Calculated properties

N on Si's site with added H near the interface of nitrided SiO2 on Si(001) (distance from interface 1 into the Si: 2.6 Å) was studied in DFT-HSE06 (remark: one site in one model; the passivant doesn't stay bonded at the defect; includes a wider rearrangement of the stack; this method missed its lab check), where its (+1/0) charge transition level above the Si VBM equals 0.39 eV and its (0/-1) charge transition level above the Si VBM equals 0.95 eV.